Computed values

crystal, symmetry, case, theory, γ_surf [J/m^2]
SrAl4, I4/mmm, "(100) surface, 8.8 Å film", PBEsol, 0.91